Calculated properties

SnGe5Se3TeS2 [Cm, #8]; optB86b-vdW (remark: doubtful: it includes the strain energy of another functional's geometry); mixing enthalpy with respect to Cm SnGe5Se3Te3 and Cm SnGe5Se3S3 5.053 meV/atom